HISS run on Cu3V2O8 (P21/c), W substituting for V, 1 in 4 (remark: not the ground state; doubtful) finished: theoretical largest spacing between adjacent energy levels near the Fermi level = 0.985 eV [experiment: Cu3V2O8 (phase not stated): band gap = 2.0 eV (n-type, approximate)]